Calculated properties

compound & symmetry & case & theory & formation enthalpy [eV] \\
\hline
In4PAs2Sb & P-42m & neutral As-on-Sb antisite, 32-atom cell, from the pure elements & r2SCAN & -0.5 \\
antifluorite Mg2Ge & Fm-3m & neutral Cu interstitial, 24-atom cell, Ge-rich & PBEsol & 0.8 \\